{"compound": "Nb4AuSiC2", "space_group": "#187", "system": "phosphorus incorporated on the carbon sublattice, site fraction 1/8", "method": "AM05", "remark": "doubtful: it includes the strain energy of another functional's geometry", "substitution energy [eV]": 1.02}
{"compound": "MAX-phase Ti2GaN", "system": "mercury incorporated on the gallium sublattice, site fraction 1/8", "method": "PET-OMat-S (machine-learned potential)", "substitution energy [eV]": 1.04}
{"compound": "Ni2AgCuIn8", "space_group": "P422", "system": "Co substituting for Ni (site 2 of 2), 1 in 4", "method": "r2SCAN meta-GGA", "substitution energy [eV]": 0.74}
{"compound": "γ′-TaCo3", "system": "tin incorporated on the cobalt sublattice, site fraction 1/24", "method": "vdW-DF2", "substitution energy [eV]": 1.63}
{"compound": "K2PdF4", "space_group": "#123", "system": "oxygen incorporated on the fluorine sublattice, site fraction 1/16", "method": "r2SCAN meta-GGA", "substitution energy [eV]": 2.83}
{"compound": "AuI", "space_group": "#67", "system": "chlorine incorporated on the iodine sublattice, site fraction 1/16", "method": "r²SCAN+D3(BJ)", "substitution energy [eV]": -0.12}
{"compound": "Ta2TiC3", "space_group": "#164", "system": "silicon incorporated on the carbon sublattice (site 4 of 4), site fraction 1/24", "method": "SevenNet-0 (machine-learned potential)", "substitution energy [eV]": 2.83}
{"compound": "In4Ga3Sb7", "space_group": "I-4m2", "system": "Zn substituting for Ga (site 2 of 2), 1 in 6", "method": "r2SCAN meta-GGA", "substitution energy [eV]": 0.47}
{"compound": "InGa2P3", "space_group": "#31", "system": "germanium incorporated on the phosphorus sublattice (next to 1 Ga and 3 In), site fraction 1/12", "method": "r2SCAN meta-GGA", "substitution energy [eV]": 1.65}
{"compound": "In3N2P", "space_group": "#9", "system": "arsenic incorporated on the phosphorus sublattice, site fraction 1/6", "method": "SevenNet-l3i5 (machine-learned potential)", "substitution energy [eV]": 0.29}
{"compound": "In5Ga3Sb8", "space_group": "#1", "system": "silicon incorporated on the gallium sublattice (site 3 of 3), site fraction 1/6", "method": "DFT (PBEsol)", "remark": "doubtful", "substitution energy [eV]": 1.07}
{"compound": "TaNbCN", "space_group": "#156", "system": "boron incorporated on the carbon sublattice, site fraction 1/9", "method": "DFT (PBEsol)", "substitution energy [eV]": 1.40}
{"compound": "tolovkite (IrSbS)", "system": "bromine incorporated on the sulfur sublattice, site fraction 1/8", "method": "AM05", "remark": "doubtful: it includes the strain energy of another functional's geometry", "substitution energy [eV]": 2.09}
{"compound": "Ta2Nb4C3", "space_group": "#8", "system": "molybdenum incorporated on the niobium sublattice (site 4 of 4), site fraction 1/12", "method": "MS0", "remark": "doubtful: it includes the strain energy of another functional's geometry", "substitution energy [eV]": 0.68}
{"compound": "GeBi2Te4", "space_group": "#166", "system": "calcium incorporated on the bismuth sublattice, site fraction 1/8", "method": "r²SCAN+rVV10", "substitution energy [eV]": -2.46}
{"compound": "A15 Nb3In", "system": "tantalum incorporated on the niobium sublattice, site fraction 1/24", "method": "BLYP", "remark": "doubtful: it includes the strain energy of another functional's geometry", "substitution energy [eV]": 0.21}